With r2SCAN+rVV10, we obtain for GaSbSe (P2/m) a ΔHf of -0.39 eV per atom. Calculations on ZrO2 (Pbcn) with DFT (r2SCAN) yield a net spin moment of 0.00 μB/atom. With PBEsol, with HSE06's band energies, we obtain for HoLiS2 (#113) a product of the electron mobility and the 3/2 power of the relative DOS effective mass of 20 cm² V⁻¹ s⁻¹ and a mobility of electrons parallel to the crystallographic c axis of 71 cm² V⁻¹ s⁻¹. With OFR2, we obtain for OsMn2N (#187) a cell volume per atom of 9.9 Å^3/atom. Calculations on InLuO3 (#148) with DFT (r2SCAN) yield a net spin moment of 0.00 μB/atom. With DFT (r2SCAN), we obtain for ZnSc2C (#129) a ΔHf of -0.47 eV per atom. With DFT (PBEsol), we obtain for the (211) surface of RhPtAl2 (Fm-3m) a surface energy γ of 1.68 J m⁻². With DFT (r2SCAN), we obtain for theta-dinickel silicide (#194) a B0 of 228 GPa. When Ni2Si (orthorhombic Pbnm, Pnma) is measured, the bulk modulus is 147 GPa (x-ray diffraction). Calculations on Ti5B4C3 (Cmmm) with phonons alone in r2SCAN, at 300 K yield a r2SCAN electron mean free path at 300 K of 7.7 nm. Calculations on CoNi3O4 (#221) with r2SCAN+U yield a B0 of 207 GPa. With hybrid DFT (HSE06), we obtain for OsSiS (#31) a net spin moment of 0.00 μB/atom. With DFT (PBEsol), we obtain for a (111)-oriented surface of Nb6Ti2B (#63) a WF of 4.54 eV. Calculations on Ga5Ru6Ti (#65) with DFT (r2SCAN) yield a net spin moment of 0.00 μB/atom. Calculations on Sc3O4 (#221) with DFT (r2SCAN) yield a reflectance contrast between polarisations at 633 nm of 0 points, a mean interband contribution to Im ε between 800 and 2500 nm of 0.1, a spectrally averaged (700–1350 nm) volume-normalised absorption of a small nanosphere in water of 51.4 μm² per μm³ and a spectrally averaged (400–700 nm) volume-normalised absorption of a small nanosphere in water of 8.4 μm² per μm³. Calculations on TaLiSe2 (#166) (temperature: 300, bands: hse06, carriers: holes, doping: 19) with strained cells' levels (r2SCAN, without spin-orbit coupling) yield a deformation potential E_def of the valence band of 3.1 eV. With r2SCAN+rVV10, we obtain for a (10-11)-oriented surface of Pt4Ge3SiTe4 (#146) (remark: may be polar) a surface energy γ of 1.12 J m⁻².